First-principles data

HSE06 run on Ta_Mo + H adatom pair in a suspended 2H-MoSe2 monolayer (remark: the same atoms are lower as another defect; not checked against measurements) finished: formation energy when neutral (from bcc Ta, H2 gas and bcc Mo) = 0.10 eV